DFT results

crystal & system & functional & result \\
\hline
gaseous HfI(NMe2)2⁺ & cation of: bis(dimethylamido)iodohafnium & ωB97M-V//ωB97X-D3(BJ) & lowest-energy spin multiplicity 1 \\
gaseous Co(CO)3 & - & ωB97M-V//PBE0-D3(BJ) & spin multiplicity 2S+1 of the electronic ground state 2 \\
gaseous Ti(OiPr)2 & name: diisopropoxotitanium & ωB97M-V//ωB97X-D3(BJ) & lowest-energy spin multiplicity 3 \\
gaseous AsCl⁻ & anion of: arsenic monochloride & ωB97M-V//ωB97X-D3(BJ) & lowest-energy spin multiplicity 2 \\